DFT results

Pt5SbSe3 in P2_1 by DFT-r2SCAN → magnetic moment per atom 0.00 μ_B/atom
PbGdFeTiO6 in Pc, (210)-oriented surface by DFT-r2SCAN → surface energy γ 0.97 J/m²